{"compound": "amorphous HfO2 with 6.7 OH per nm²", "system": "reaction O-H* + Hf(NEtMe)4 → O-Hf(NEtMe)3* + HNEtMe (Hf(NEtMe)4 = tetrakis(ethylmethylamido)hafnium) at a full inhibitor layer of bis(dimethylamino)dimethylsilane (bound by SiMe2(NMe2)2 + H* → SiC4H12N* + C2H7N; 1.7 per nm²), less one molecule per cell,, 1.19 nm² cell", "method": "HSE06-D3(BJ)//r²SCAN+rVV10", "remark": "not checked against measurements; one patch of a glass that a learned potential made; other bonds change too", "transition-state energy (relative to the separated reactants) [eV]": -1.62, "shift of the transition-state energy by the inhibitor (inhibited less uninhibited surface, each at its best site) [eV]": 0.58, "reaction energy (from the separated reactants to the adsorbed products) [eV]": -1.64, "reaction energy (from the separated reactants to the separated products) [eV]": -2.68}
{"compound": "P42/nmc tetragonal HfO₂ containing 6.25% tin on the metal sites", "system": "unstressed, disorder represented by a single Hf₃₀Sn₂O₆₄ quasirandom cell", "method": "r²SCAN+rVV10", "remark": "not checked against measurements", "shortest edge of the pseudocubic cell [Å]": 5.056, "middle edge of the pseudocubic cell [Å]": 5.057, "longest edge of the pseudocubic cell [Å]": 5.204}
{"compound": "reduced-density amorphous InGaZnO₄ (ρ = 5.24 g cm⁻³)", "system": "O atom (bonded to 1 Ga and 2 Zn; 2.84 Å from the defect) at an O vacancy holding one H (charge -1; as H on metal; the missing O was bonded to 2 Ga and 1 Zn; nearest metals Ga at 2.0 Å, Ga at 2.2 Å, In at 2.6 Å, Zn at 2.6 Å and Ga at 3.3 Å)", "method": "r²SCAN", "remark": "not checked against measurements; a learned potential made the glass; it may ionize in a larger cell; metals trap two of the electrons, and in HSE06 such forms are almost never as stable as charge +1; without the cell's charged background, about 0.2 eV higher per unit of positive charge; with the core hole its sign may differ", "initial-state O 1s binding-energy shift (relative to its element's mean in the defect-free film) [eV]": -0.17, "initial-state O 1s binding-energy shift (relative to the same atom without the defect) [eV]": -0.08}
{"compound": "BHI₂ on Mo(321)", "method": "detailed balance with unit sticking on r²SCAN+rVV10//rev-vdW-DF2", "remark": "the same calculation in rev-vdW-DF2 missed its lab check on binding energies; some starts fell apart, so it may be short-lived", "log10 of the desorption rate constant in s⁻¹ (200 °C)": 0.7, "log10 of the desorption rate constant in s⁻¹ (300 °C)": 3.5, "log10 of the desorption rate constant in s⁻¹ (400 °C)": 5.4}
{"compound": "(La, Al)-codoped Pbcn HfO₂ with 3.12% La and 3.12% Al on the cation sublattice and 1.56% compensating vacancies on the O sublattice", "system": "unstressed, disorder represented by a single Hf₃₀LaAlO₆₃ quasirandom cell", "method": "r²SCAN+rVV10", "effective coordination number of La": 5.4, "mean bond length of La [Å]": 2.363, "effective coordination number of Hf": 5.7, "mean bond length of Hf [Å]": 2.077, "effective coordination number of Al": 5.9, "mean bond length of Al [Å]": 1.961}
{"compound": "Ru (0001), bare", "system": "reaction Ru(cymene)(chd) → C16H21Ru* + H* (by C-H scission; Ru(cymene)(chd) = (1,3-cyclohexadiene)(p-cymene)ruthenium) at a full inhibitor layer of aniline (bound by aniline → C6H6N* + ½ H2; 1.9 per nm²), lateral cell area 1.57 nm², under 10 Pa of gas", "method": "transition-state theory on rev-vdW-DF2//r²SCAN+rVV10", "remark": "not checked against measurements; assumes that the H is carried off; with estimated vibrations", "log10 of the net rate per site in s⁻¹, ignoring competing reactions (150 °C)": 0.3, "log10 of the net rate per site in s⁻¹, ignoring competing reactions (250 °C)": -0.3, "log10 of the net rate per site in s⁻¹, ignoring competing reactions (350 °C)": -0.7}
{"compound": "gas-phase reaction TeH(OMe) → Te + MeOH", "method": "r²SCAN-D4//PBE0-D3(BJ)", "remark": "not checked against measurements; spin-orbit coupling is treated only roughly", "reaction enthalpy at 298 K [kJ/mol]": 47.3}
{"compound": "the gas-phase reaction SiI2(CH3)2 → SiI2CH2 + CH4", "method": "RPBE//PBE0-D3(BJ)", "remark": "not checked against measurements", "reaction enthalpy at 298 K [kJ/mol]": 193.9}
{"compound": "hafnium monosilicide", "space_group": "Pnma, no. 62", "system": "single Si self-diffusion hop by the vacancy mechanism, jump vector (0.5, 0, -0.22) in fractional coordinates, jump length 3.63 Å", "method": "RPBE + a wind-force scattering model", "remark": "the same calculation in r2SCAN missed its lab check; its sign is often wrong in transition metals", "electron-wind coefficient K, the wind's effective charge times the resistivity (negative if pushed along the electron flow) (current along the jump) [μΩ cm]": 101}
{"compound": "substrate-free Hf₀.₅Zr₀.₅O₂ film with a thickness of 6 cation layers, cut parallel to the (001) plane of the polar Pca21 crystal", "system": "polar c axis, alternating Hf and Zr planes, 1 NH₃ adsorbed on each surface per 26 Å² cell, surfaces labeled by the as-cut polarization", "method": "HSE06 on r²SCAN+rVV10 geometries", "remark": "not checked against measurements", "energy of the crystal that it was cut from relative to the bulk monoclinic (P21/c) phase [meV per cation]": 67.1}
{"compound": "surface-bound MoF on silicon-terminated Mo₅Si₃(110)", "method": "RPBE//rev-vdW-DF2", "remark": "the same calculation in rev-vdW-DF2 missed its lab check", "formation energy (against Mo(s), HF(g) and H2(g)) [eV]": -0.43}
{"compound": "BPSG with an atomic ratio B:P:Si = 3:2:14 (modeled as Si₂₈B₆P₄O₇₅)", "system": "reaction B-O + H2O → B-OH + H-O of one molecule with one B-O bond, one representative 1.35 Å B–O bond in a 142° B–O–Si linkage, with 3 O ligands on the attacked B and 1 B and 1 Si on the leaving O", "method": "r²SCAN on r²SCAN+rVV10 geometries", "remark": "the same calculation in r2SCAN+rVV10 missed its lab check on reaction energies; the glass is a bond-switching model", "reaction energy (from the free gas and the empty glass, negative if favourable) [eV]": -0.05}
{"compound": "reaction Ru(acac)2* + H* → Ru(acac)* + Hacac* on Al-terminated RuAl(100)", "system": "Hacac: acetylacetone (enol), acac: acetylacetonate", "method": "optB88-vdW//rev-vdW-DF2", "remark": "this method puts whole depositions too far uphill", "reaction energy (each species adsorbed separately) [eV]": 0.59}
{"compound": "the gas-phase dissociation SnH3Me → SnH3 + CH3", "method": "CCSD(T)//ωB97X-D3(BJ)", "remark": "not checked against measurements", "bond dissociation energy at 0 K [eV]": 2.93}
{"compound": "elemental silicon-I", "system": "Ge–vacancy pair (V_Si–Ge_Si), charge state 0", "method": "r²SCAN", "remark": "such values missed their lab check; the ground state's spin is unsure; one k-point can split like atoms by about 0.3 eV; the frozen core may make Si's shifts 10 to 20% too large", "initial-state Si 2p binding-energy shift from the perfect crystal (one atom 4.0 Å from the defect's centre, the lower in value of 2 sorts there) [eV]": -0.13, "initial-state Si 2p binding-energy shift from the perfect crystal (mean over 2 atoms 4.0 Å from the defect's centre, the higher in value of 2 sorts there) [eV]": -0.06, "initial-state Si 2p binding-energy shift from the perfect crystal (one atom 4.1 Å from the defect's centre, the lower in value of 2 sorts there) [eV]": -0.13, "initial-state Si 2p binding-energy shift from the perfect crystal (one atom 4.1 Å from the defect's centre, the higher in value of 2 sorts there) [eV]": -0.05, "initial-state Si 2p binding-energy shift from the perfect crystal (one atom 4.4 Å from the defect's centre) [eV]": 0.21, "initial-state Si 2p binding-energy shift from the perfect crystal (one atom 4.8 Å from the defect's centre) [eV]": -0.05}
{"compound": "SiH3(NMe2) adsorbed on α-cristobalite SiO2(101) with 4.9 F per nm²", "system": "non-dissociative adsorption, θ = 0.61 nm⁻²", "method": "r²SCAN+rVV10", "remark": "not checked against measurements", "adsorption energy (negative if bound) [eV]": -0.40}
{"compound": "bare alpha-Al₂O₃ (0001)", "system": "Cl atom (bonded to Ta, and to Al of the surface; one of 3 alike) of intact adsorbed TaCl5, adsorbed at a surface density of 0.73 × 10¹⁴ per cm²", "method": "PBEsol ΔSCF on r²SCAN+rVV10 geometries", "remark": "its lab check passed, but had no case like this", "core-level Cl 2p3/2 binding energy (from the vacuum level of the adsorbate-free surface, calibrated to one measured line) [eV]": 204.76}
{"compound": "nickel monosilicide (102) surface", "space_group": "Pnma, no. 62", "system": "outer planes as cut: Ni/Si/Ni/Ni at depths of 0.0/0.1/0.6/1.3 Å, axes: 5.2 × 3.4 × 5.6 Å", "method": "rev-vdW-DF2", "remark": "not checked against measurements", "work function [eV]": 4.6, "measured": "NiSi (Pnma): work function 4.84 eV (approximate value)"}
{"compound": "Ge(110) with adsorbed H covering the rest of the surface", "system": "band of the antisymmetric deformation of GeH3 bonded to Ge (2 modes per cell) at the reacting site after the step GeH4(g) → GeH3* + H* (at two bonded surface atoms (bare Ge and bare Ge)), simulation cell of 1.4 nm²", "method": "r²SCAN+rVV10", "remark": "the product may have lower forms", "harmonic wavenumber (intensity-weighted mean) [cm-1]": 871, "harmonic wavenumber with D in place of H [cm-1]": 619}
{"compound": "nickel monoaluminide", "space_group": "Pm3̄m, no. 221", "system": "N bound to the Al vacancy", "method": "PBEsol on rescaled r²SCAN geometries", "remark": "not checked against measurements; the lone vacancy reconstructs, with one Ni atom moved from its own site to a site of Al", "log10 of the vacancies per host atom needed to trap half of the N (100 °C)": -14.9, "log10 of the vacancies per host atom needed to trap half of the N (400 °C)": -8.4, "log10 of the vacancies per host atom needed to trap half of the N (800 °C)": -5.3}
{"compound": "bare C54-TiSi2(001)", "system": "reaction butanal → C4H7O* + H* (by C-H scission), 1.57 nm² cell", "method": "r²SCAN+rVV10", "remark": "other bonds change too; the slab has a lower form", "C-H distance at the transition state (a bond that the reaction breaks) [Å]": 1.71, "lower bound on the transition state's imaginary frequency [cm-1]": 721, "zero-point correction to the transition-state energy (relative to the separated reactants) [eV]": -0.12}
{"compound": "amorphous Si₃N₄ with surface densities of 4.3 NH₂ and 4.3 NH per nm²", "system": "triethylaluminium adsorbed, supercell area of 1.16 nm²", "method": "optB88-vdW//r²SCAN+rVV10", "remark": "not checked against measurements; one patch of a glass that a learned potential made; the slab has a lower form", "molecular adsorption energy (negative if bound) [eV]": -1.88}
{"compound": "zincblende SiGe", "system": "Ta atom occupying a Si lattice site (Ta_Si), chemically ordered alloy, most stable configuration at every charge state", "method": "r²SCAN", "remark": "not checked against measurements", "relaxation volume (charge 0) [Å³]": 10.7, "slope of the formation energy with tensile biaxial strain in the (001) plane (charge 0, minimum over orientations) [meV/%]": -87, "slope of the formation energy with tensile biaxial strain in the (001) plane (charge 0, maximum over orientations) [meV/%]": -45, "slope of the formation energy with tensile strain under uniaxial stress along [110] (charge 0, minimum over orientations) [meV/%]": -42, "slope of the formation energy with tensile strain under uniaxial stress along [110] (charge 0, maximum over orientations) [meV/%]": -22}
{"compound": "amorphous Hf₂Si₂O₅N₂ network", "system": "reaction Si-N + HF → Si-F + H-N of one molecule with one Si-N bond, at one 1.78 Å bond picked for a low transition state and for a low product, with the attacked Si bonded to 3 O and 1 N, and the leaving N to 3 Si at angles of 116° and 120° to the bond, before the molecule comes", "method": "r²SCAN+rVV10", "remark": "a learned potential made the glass", "Bader charge of the attacked Si [e]": 3.21, "Bader charge of the leaving N [e]": -2.30}
{"compound": "SiCl₄(ads) on TiSi(210) (Si-term., b < c < a)", "method": "r²SCAN+rVV10//rev-vdW-DF2", "remark": "the same calculation in rev-vdW-DF2 missed its lab check", "adsorption energy (negative if bound) [eV]": -0.58, "formation energy (against HCl(g), SiH4(g) and H2(g)) [eV]": -3.90}
{"compound": "gaseous [SnBr4]2", "method": "PBE0-D3(BJ)", "dipole moment [D]": 0.03, "HOMO energy [eV]": -8.78, "calculated HOMO-LUMO gap [eV]": 5.33, "zero-point energy [kJ/mol]": 17.9, "standard entropy at 298 K [J/(mol K)]": 657, "harmonic wavenumber of the strongest infrared band [cm-1]": 281}
{"compound": "electron-induced loss of a singly charged fluorine cation from gas-phase C₂F₃Cl leaving neutral CFClCF and 2 free electrons", "system": "parent molecule: chlorotrifluoroethylene", "method": "ωB97M-V//ωB97X-D3(BJ)", "thermochemical threshold energy at 0 K [eV]": 22.92}
{"compound": "Rh in place of one Mo atom 3.1 Å below the Si-terminated tetragonal MoSi2(112) surface", "method": "BEEF-vdW on rescaled rev-vdW-DF2 geometries", "remark": "the same calculation in rev-vdW-DF2 missed its lab check on pure metals", "substitution energy (Rh taken from solid Rh, Mo returned to solid Mo) [eV]": 0.22, "segregation energy (from the like site 5.0 Å deep, negative if this site is favored) [eV]": -0.27}
{"compound": "the gas-phase dissociative ionization e⁻ + HfF2(NH3) → HfF2 + NH3⁺ + 2 e⁻", "method": "B2GP-PLYP-D3(BJ)//ωB97X-D3(BJ)", "remark": "not checked against measurements; the spin-orbit correction may lower a closed shell slightly too much", "thermochemical threshold energy at 0 K [eV]": 10.97}
{"compound": "perovskite modification of BaTiO₃", "system": "(110) layer biaxially strained by 0%, R3m space group, pseudocubic a axis no longer than b", "method": "GGA-PBEsol", "remark": "not checked against measurements; the cell is polar, so this may be a frozen ferroelectric's response", "ionic polarization from formal charges [μC/cm²]": 22.8}
{"compound": "wurtzite gallium mononitride", "system": "B–B complex (B_Ga–B_Ga), charge +1, spin 1/2, about C1 symmetry, nucleus: Ga with 4 N at 1.93 to 1.99 Å, 4.36 Å from the atom with the most spin", "method": "r²SCAN on HSE06 geometries", "quadrupole coupling eQVzz/h of ⁶⁹Ga [MHz]": 9.11, "net spin on the atom (in its Voronoi cell) [electrons]": 0.014}
{"compound": "InMe3 adsorbed on Ir(111), with a quarter layer of O in fcc hollows (2×2)", "system": "coverage 0.98 per nm², reacted: split into InCH3 (on Ir) and 2 × CH3 (on Ir), 2 In-C bonds opened", "method": "r²SCAN+rVV10", "remark": "not checked against measurements; other products may be lower", "reactive adsorption energy from the gas (negative if exothermic) [eV]": -3.85}